Calculated properties

With PET-OMAD-S (machine-learned potential), we obtain for SnPbSi<sub>4</sub>Ge<sub>6</sub> (space group Pm) an isotropic aggregate V<sub>S</sub> of 2.559 km/s and a Debye temperature from elastic constants of 294.8 K.
With DFT (PBEsol), we obtain for AgCuCl<sub>2</sub>(11-20) surface (space group P3m1) (3.9 Å film) a calculated energy band gap of 1.41 eV.
With hybrid DFT (HSE06), we obtain for the (11-20) surface of SrCdSnH2 (space group P3m1) (7.1 Å film) a calculated direct band gap of 1.110 eV.
With MS2, we obtain for CsRbAg<sub>2</sub>F<sub>6</sub> (space group I422) (remark: doubtful: it includes the strain energy of another functional's geometry) a formation energy from the elements of -1.78 eV/atom.
With DFT (PBEsol), we obtain for YThP<sub>4</sub> (space group Pmn2<sub>1</sub>) (remark: doubtful: the cell and its end members may not have kept one structure) a formation energy referenced to the Pnma phases of ThP<sub>2</sub> and YP<sub>2</sub> of 28.63 meV/atom.
Calculations on Zr<sub>2</sub>CoP(010) surface (space group P2<sub>1</sub>/m) (7.3 Å film) with CHGNet 0.3.0 (machine-learned potential) yield a surface energy γ of 1.25 J/m2.
With WC, we obtain for In<sub>4</sub>GaSb<sub>5</sub>(100) surface (space group Imm2) (4.6 Å film) an IP of 4.73 eV.
Calculations on CrSi2-type TaGe<sub>2</sub> with PET-MAD-S 1.6 (machine-learned potential) yield a formation energy from the elements of -0.19 eV/atom.
Calculations on IrNi<sub>2</sub>CuPtAl<sub>5</sub> (space group Cm) with DFT (PBEsol) yield a density of states N(E) averaged over approximately E<sub>F</sub> ± 0.4 eV of 0.347 states/eV per atom and a formation energy referenced to the Cm phases of IrNi<sub>2</sub>Cu<sub>2</sub>Al<sub>5</sub> and IrNi<sub>2</sub>Pt<sub>2</sub>Al<sub>5</sub> of 2.338 meV/atom.
Calculations on zinc-blende CdSe(110) surface (space group F-43m) (17.2 Å film) with DFT (PBEsol) yield a mean distance to the closest neighbouring atom of 2.601 Å, a film thickness measured between the outermost atomic centers of 15.44 Å and a shortest nearest-neighbor distance of 2.570 Å.
With DFT (r2SCAN), we obtain for Te substituting for As (next to 3 Al and 1 Ga) in Ga2AlAs2Sb (space group P3m1) (1 in 8) (remark: doubtful) a substitution energy E<sub>sub</sub> of 1.00 eV.
With DFT (PBEsol), we obtain for SiWO<sub>4</sub>(100) surface (space group Cmmm) (9.5 Å film) a mean distance to the closest neighbouring atom of 1.821 Å, a film thickness measured between the outermost atomic centers of 8.856 Å and a shortest nearest-neighbor distance of 1.660 Å.
With DFT (PBEsol), we obtain for a neutral missing Nb atom (next to 2 C and 4 N) in Ta<sub>2</sub>Nb<sub>3</sub>CN<sub>4</sub> (space group Cm) (30-atom cell) an average outward relaxation of the first-neighbor shell around the defect of 0.136 Å and a displacement d<sub>max</sub> of the most displaced host atom of 0.162 Å.
With DFT (PBEsol), we obtain for a Sn-for-Ga substitution in InGaNSb (space group P3m1) (11.1% Sn) a unit cell dimension a of 3.901 Å, a c-axis lattice parameter of 6.624 Å, an average distance from the dopant site to its nearest neighbor of 2.122 Å and a per-atom volume change ΔV/V<sub>0</sub> of 1.864 %.
With DFT (r2SCAN), we obtain for c-BN(110) surface (11.5 Å film) an electron affinity of 3.82 eV. As measured, BN (cubic, F-43m) has an electron affinity of -0.3 eV.
Calculations on the (110) surface of Co (space group Fm-3m) (8.7 Å film) with EAM (force field) yield a surface energy γ of 2.58 J/m2. When Co (Fm-3m) is measured, the mean surface energy is 1.95 J/m² (solid-vapour, near melting point).